Computed values

Crystal & Space group & Case & Functional & IP [eV] \\
\hline
orthorhombic Cs$_{3}$HgCl$_{5}$ & Pnma & (001) surface plane, outermost layer Cl, subsurface Cs, from the bulk band edges & HSE06 & 7.0 \\
tetragonal Ba$_{3}$Y$_{2}$O$_{6}$ & I4/mmm & (101) surface plane, outermost layer O, subsurface Y, from the bulk band edges & r2SCAN & 4.0 \\
Ca2SiB2O7 & P-421m & (201) surface, ending in 2 O over O, from the bulk band edges & HSE06 & 7.7 \\
tetragonal Hf$_{2}$NiRuSb$_{2}$ & I-42d & (001) surface plane, outermost layer Hf$_{2}$Sb$_{2}$, subsurface NiRu, from the bulk band edges & r2SCAN & 3.8 \\
orthorhombic bismuth oxysulfide (Bi$_{2}$O$_{2}$S) & Pnnm & (100) surface plane, outermost layer O, subsurface Bi and S, from the bulk band edges & r2SCAN & 5.2 \\
tetragonal K$_{3}$ZnH$_{5}$ & I4/mcm & (101) surface plane, outermost layer half a layer of H, subsurface H and K, from the bulk band edges & r2SCAN & 4.9 \\
triclinic silver ditungstate (Ag$_{2}$W$_{2}$O$_{7}$) & P-1 & (100) surface plane, outermost layer O, subsurface O and O, from the bulk band edges & HSE06 & 7.3 \\
monoclinic magnesium chromate (MgCrO$_{4}$) & C2/m & (001) surface plane, outermost layer 2 O, subsurface Mg, from the bulk band edges & HSE06 & 8.4 \\
monoclinic K$_{3}$Zr(SO$_{4}$)F$_{5}$·H$_{2}$O & P2$_{1}$/c & (011) surface plane, outermost layer H, subsurface K$_{2}$F$_{2}$ (out of K$_{2}$O$_{2}$F$_{3}$), F (out of FH), O, half a layer of Zr$_{2}$H$_{2}$, F, K, H (out of FH), O$_{2}$F (out of K$_{2}$O$_{2}$F$_{3}$), FH and O, from the bulk band edges & r2SCAN & 6.2 \\
monoclinic Cs$_{3}$NaPt$_{2}$(CN)$_{8}$·3H$_{2}$O & C2/c & (11-1) surface plane, outermost layer N, subsurface C, NH, Cs (out of CsC), C, H, Pt (out of PtN), half a layer of C$_{2}$O$_{2}$, N (out of PtN), C (out of CsC), Cs, N and H, from the bulk band edges & r2SCAN+rVV10 & 6.0 \\
cubic Cd$_{4}$Te$_{3}$Se & P-43m & (110) surface plane, outermost layer Cd$_{2}$TeSe, subsurface Cd, from the bulk band edges & r2SCAN+rVV10 & 5.6 \\
tetragonal Sr$_{2}$GaSbO$_{6}$ & I4/m & (001) surface plane, outermost layer Sr$_{2}$O$_{2}$, subsurface GaSbO$_{4}$, from the bulk band edges & HSE06 & 4.9 \\